Calculated properties

TbIrSi3 (I4mm), electrons
functional: r²SCAN with spin–orbit coupling
remark: The undoped crystal's own electrons and holes change the coefficient by 10 μV/K or more up to 10²¹ per cm³ at 300 K, up to 10²¹ at 600 K and up to 10²¹ at 900 K, and the second set's often at heavier doping and lower temperature too. Those values, of which some even have their sign reversed, hang on the overlap, and on giving electrons and holes the same relaxation time. In the DFT code and without spin-orbit coupling, HSE06 gives these bands no gap
Seebeck coefficient α for a doping density of 1e+18/cm³ at 300 K: 2 μV K⁻¹
Seebeck coefficient α for a doping density of 1e+19/cm³ at 300 K: 2 μV K⁻¹
Seebeck coefficient α for a doping density of 1e+20/cm³ at 300 K: 2 μV K⁻¹
Seebeck coefficient α for a doping density of 1e+21/cm³ at 300 K: 0 μV K⁻¹

RhSbS (P213), holes
functional: r²SCAN with spin–orbit coupling
remark: The undoped crystal's own electrons and holes change the coefficient by 10 μV/K or more up to 10¹⁸ per cm³ at 900 K, and the second set's often at heavier doping and lower temperature too. Those values hang on the gap, and on giving electrons and holes the same relaxation time. r2SCAN usually makes a gap too narrow. HSE06 gives these bands a gap of 1.43 eV
Seebeck coefficient α for a doping density of 1e+18/cm³ at 300 K: 549 μV K⁻¹
Seebeck coefficient α for a doping density of 1e+19/cm³ at 300 K: 353 μV K⁻¹
Seebeck coefficient α for a doping density of 1e+20/cm³ at 300 K: 173 μV K⁻¹
Seebeck coefficient α for a doping density of 1e+21/cm³ at 300 K: 60 μV K⁻¹

wurtzite AlP, negative charge carriers (e⁻)
functional: r²SCAN with spin–orbit coupling
Seebeck coefficient α for a doping density of 1e+18/cm³ at 300 K: -509 μV K⁻¹
Seebeck coefficient α for a doping density of 1e+19/cm³ at 300 K: -314 μV K⁻¹
Seebeck coefficient α for a doping density of 1e+20/cm³ at 300 K: -142 μV K⁻¹
Seebeck coefficient α for a doping density of 1e+21/cm³ at 300 K: -61 μV K⁻¹

Be2SeS (I-42d), electrons
functional: HSE06 with spin–orbit coupling
Seebeck coefficient α for a doping density of 1e+18/cm³ at 300 K: -464 μV K⁻¹
Seebeck coefficient α for a doping density of 1e+19/cm³ at 300 K: -270 μV K⁻¹
Seebeck coefficient α for a doping density of 1e+20/cm³ at 300 K: -103 μV K⁻¹
Seebeck coefficient α for a doping density of 1e+21/cm³ at 300 K: -25 μV K⁻¹

RbSH (P21/m), p-type transport
functional: r²SCAN with spin–orbit coupling
Seebeck coefficient α for a doping density of 1e+18/cm³ at 300 K: 584 μV K⁻¹
Seebeck coefficient α for a doping density of 1e+19/cm³ at 300 K: 389 μV K⁻¹
Seebeck coefficient α for a doping density of 1e+20/cm³ at 300 K: 214 μV K⁻¹
Seebeck coefficient α for a doping density of 1e+21/cm³ at 300 K: 92 μV K⁻¹

Ag2PdP2O7 (C2/c), negative charge carriers (e⁻)
functional: HSE06 with spin–orbit coupling
Seebeck coefficient α for a doping density of 1e+18/cm³ at 300 K: -647 μV K⁻¹
Seebeck coefficient α for a doping density of 1e+19/cm³ at 300 K: -449 μV K⁻¹
Seebeck coefficient α for a doping density of 1e+20/cm³ at 300 K: -253 μV K⁻¹
Seebeck coefficient α for a doping density of 1e+21/cm³ at 300 K: -82 μV K⁻¹

Bi2TiO5 (Cmc21), p-type transport
functional: r²SCAN with spin–orbit coupling
Seebeck coefficient α for a doping density of 1e+18/cm³ at 300 K: 620 μV K⁻¹
Seebeck coefficient α for a doping density of 1e+19/cm³ at 300 K: 423 μV K⁻¹
Seebeck coefficient α for a doping density of 1e+20/cm³ at 300 K: 237 μV K⁻¹
Seebeck coefficient α for a doping density of 1e+21/cm³ at 300 K: 106 μV K⁻¹

Ag2ZnGeS4 (Pmn21), p-type transport
functional: r²SCAN with spin–orbit coupling
remark: The undoped crystal's own electrons and holes change the coefficient by 10 μV/K or more up to 10¹⁸ per cm³ at 900 K, and the second set's often at heavier doping and lower temperature too. Those values hang on the gap, and on giving electrons and holes the same relaxation time. r2SCAN usually makes a gap too narrow. HSE06 gives these bands a gap of 1.89 eV
Seebeck coefficient α for a doping density of 1e+18/cm³ at 300 K: 537 μV K⁻¹
Seebeck coefficient α for a doping density of 1e+19/cm³ at 300 K: 341 μV K⁻¹
Seebeck coefficient α for a doping density of 1e+20/cm³ at 300 K: 167 μV K⁻¹
Seebeck coefficient α for a doping density of 1e+21/cm³ at 300 K: 64 μV K⁻¹

Zn2Ni3O8 (C2/m), holes
functional: r²SCAN+U with spin–orbit coupling
remark: The undoped crystal's own electrons and holes change the coefficient by 10 μV/K or more up to 10¹⁹ per cm³ at 900 K, and the second set's often at heavier doping and lower temperature too. Those values hang on the gap, and on giving electrons and holes the same relaxation time. HSE06 gives these bands a gap of 2.32 eV
Seebeck coefficient α for a doping density of 1e+18/cm³ at 300 K: 700 μV K⁻¹
Seebeck coefficient α for a doping density of 1e+19/cm³ at 300 K: 502 μV K⁻¹
Seebeck coefficient α for a doping density of 1e+20/cm³ at 300 K: 305 μV K⁻¹
Seebeck coefficient α for a doping density of 1e+21/cm³ at 300 K: 118 μV K⁻¹

SnC2O4 (C2/c), electrons
functional: r²SCAN with spin–orbit coupling
remark: The electrons are so heavy that they may hop rather than move in bands, which the calculation assumes
Seebeck coefficient α for a doping density of 1e+18/cm³ at 300 K: -740 μV K⁻¹
Seebeck coefficient α for a doping density of 1e+19/cm³ at 300 K: -542 μV K⁻¹
Seebeck coefficient α for a doping density of 1e+20/cm³ at 300 K: -345 μV K⁻¹
Seebeck coefficient α for a doping density of 1e+21/cm³ at 300 K: -154 μV K⁻¹

cristobalite-type BPO4 (I-4), holes
functional: HSE06 with spin–orbit coupling
Seebeck coefficient α for a doping density of 1e+18/cm³ at 300 K: 819 μV K⁻¹
Seebeck coefficient α for a doping density of 1e+19/cm³ at 300 K: 621 μV K⁻¹
Seebeck coefficient α for a doping density of 1e+20/cm³ at 300 K: 423 μV K⁻¹
Seebeck coefficient α for a doping density of 1e+21/cm³ at 300 K: 231 μV K⁻¹

SrYScTe4 (P2/m), p-type transport
functional: HSE06 with spin–orbit coupling
Seebeck coefficient α for a doping density of 1e+18/cm³ at 300 K: 350 μV K⁻¹
Seebeck coefficient α for a doping density of 1e+19/cm³ at 300 K: 168 μV K⁻¹
Seebeck coefficient α for a doping density of 1e+20/cm³ at 300 K: 57 μV K⁻¹

NH4NaPO3F·H2O (Pc), negative charge carriers (e⁻)
functional: HSE06 with spin–orbit coupling
Seebeck coefficient α for a doping density of 1e+18/cm³ at 300 K: -409 μV K⁻¹
Seebeck coefficient α for a doping density of 1e+19/cm³ at 300 K: -218 μV K⁻¹
Seebeck coefficient α for a doping density of 1e+20/cm³ at 300 K: -71 μV K⁻¹

ScTaO4 (Pnc2), p-type transport
functional: HSE06 with spin–orbit coupling
Seebeck coefficient α for a doping density of 1e+18/cm³ at 300 K: 749 μV K⁻¹
Seebeck coefficient α for a doping density of 1e+19/cm³ at 300 K: 551 μV K⁻¹
Seebeck coefficient α for a doping density of 1e+20/cm³ at 300 K: 356 μV K⁻¹
Seebeck coefficient α for a doping density of 1e+21/cm³ at 300 K: 176 μV K⁻¹

Ga3AlO6 (P-1), p-type transport
functional: HSE06 with spin–orbit coupling
Seebeck coefficient α for a doping density of 1e+18/cm³ at 300 K: 738 μV K⁻¹
Seebeck coefficient α for a doping density of 1e+19/cm³ at 300 K: 539 μV K⁻¹
Seebeck coefficient α for a doping density of 1e+20/cm³ at 300 K: 342 μV K⁻¹
Seebeck coefficient α for a doping density of 1e+21/cm³ at 300 K: 150 μV K⁻¹

Hg(NH2)Cl (Pmma), p-type transport
functional: HSE06 with spin–orbit coupling
Seebeck coefficient α for a doping density of 1e+18/cm³ at 300 K: 593 μV K⁻¹
Seebeck coefficient α for a doping density of 1e+19/cm³ at 300 K: 397 μV K⁻¹
Seebeck coefficient α for a doping density of 1e+20/cm³ at 300 K: 211 μV K⁻¹
Seebeck coefficient α for a doping density of 1e+21/cm³ at 300 K: 68 μV K⁻¹

NbSe2Cl2 (P-1), p-type transport
functional: HSE06 with spin–orbit coupling
Seebeck coefficient α for a doping density of 1e+18/cm³ at 300 K: 648 μV K⁻¹
Seebeck coefficient α for a doping density of 1e+19/cm³ at 300 K: 450 μV K⁻¹
Seebeck coefficient α for a doping density of 1e+20/cm³ at 300 K: 254 μV K⁻¹
Seebeck coefficient α for a doping density of 1e+21/cm³ at 300 K: 83 μV K⁻¹

Bi3InS6 (R3m), negative charge carriers (e⁻)
functional: r²SCAN with spin–orbit coupling
remark: The undoped crystal's own electrons and holes change the coefficient by 10 μV/K or more up to 10¹⁸ per cm³ at 900 K, and the second set's often at heavier doping and lower temperature too. Those values hang on the gap, and on giving electrons and holes the same relaxation time. r2SCAN usually makes a gap too narrow. HSE06 gives these bands a gap of 0.81 eV
Seebeck coefficient α for a doping density of 1e+18/cm³ at 300 K: -379 μV K⁻¹
Seebeck coefficient α for a doping density of 1e+19/cm³ at 300 K: -186 μV K⁻¹
Seebeck coefficient α for a doping density of 1e+20/cm³ at 300 K: -36 μV K⁻¹

HoSF (P4/nmm), negative charge carriers (e⁻)
functional: HSE06 hybrid DFT
Seebeck coefficient α for a doping density of 1e+18/cm³ at 300 K: -378 μV K⁻¹
Seebeck coefficient α for a doping density of 1e+19/cm³ at 300 K: -189 μV K⁻¹
Seebeck coefficient α for a doping density of 1e+20/cm³ at 300 K: -56 μV K⁻¹

GeAs4Se7 (P-3m1), p-type transport
functional: r²SCAN with spin–orbit coupling
remark: The undoped crystal's own electrons and holes change the coefficient by 10 μV/K or more up to 10¹⁹ per cm³ at 600 K and up to 10²⁰ at 900 K, and the second set's often at heavier doping and lower temperature too. Those values, of which some even have their sign reversed, hang on the gap, and on giving electrons and holes the same relaxation time. r2SCAN usually makes a gap too narrow. HSE06 gives these bands a gap of 0.66 eV
Seebeck coefficient α for a doping density of 1e+18/cm³ at 300 K: 606 μV K⁻¹
Seebeck coefficient α for a doping density of 1e+19/cm³ at 300 K: 408 μV K⁻¹
Seebeck coefficient α for a doping density of 1e+20/cm³ at 300 K: 214 μV K⁻¹
Seebeck coefficient α for a doping density of 1e+21/cm³ at 300 K: 45 μV K⁻¹

AgZn2GaS4 (I-42m), negative charge carriers (e⁻)
functional: HSE06 with spin–orbit coupling
Seebeck coefficient α for a doping density of 1e+18/cm³ at 300 K: -288 μV K⁻¹
Seebeck coefficient α for a doping density of 1e+19/cm³ at 300 K: -116 μV K⁻¹
Seebeck coefficient α for a doping density of 1e+20/cm³ at 300 K: -30 μV K⁻¹

antifluorite Rb2S, negative charge carriers (e⁻)
functional: r²SCAN with spin–orbit coupling
Seebeck coefficient α for a doping density of 1e+18/cm³ at 300 K: -362 μV K⁻¹
Seebeck coefficient α for a doping density of 1e+19/cm³ at 300 K: -176 μV K⁻¹
Seebeck coefficient α for a doping density of 1e+20/cm³ at 300 K: -51 μV K⁻¹

HfZrTiNi2Pd2As4 (Pm), electrons
functional: r²SCAN with spin–orbit coupling
remark: The undoped crystal's own electrons and holes change the coefficient by 10 μV/K or more up to 10²⁰ per cm³ at 300 K, up to 10²¹ at 600 K and up to 10²¹ at 900 K, and the second set's often at heavier doping and lower temperature too. Those values hang on the overlap, and on giving electrons and holes the same relaxation time. r2SCAN can close a real gap. HSE06 gives these bands no gap
Seebeck coefficient α for a doping density of 1e+18/cm³ at 300 K: 0 μV K⁻¹
Seebeck coefficient α for a doping density of 1e+19/cm³ at 300 K: -1 μV K⁻¹
Seebeck coefficient α for a doping density of 1e+20/cm³ at 300 K: -13 μV K⁻¹
Seebeck coefficient α for a doping density of 1e+21/cm³ at 300 K: -64 μV K⁻¹

Nb2Ru3Sn2 (R3m), negative charge carriers (e⁻)
functional: HSE06 with spin–orbit coupling
Seebeck coefficient α for a doping density of 1e+18/cm³ at 300 K: -442 μV K⁻¹
Seebeck coefficient α for a doping density of 1e+19/cm³ at 300 K: -250 μV K⁻¹
Seebeck coefficient α for a doping density of 1e+20/cm³ at 300 K: -91 μV K⁻¹
Seebeck coefficient α for a doping density of 1e+21/cm³ at 300 K: -19 μV K⁻¹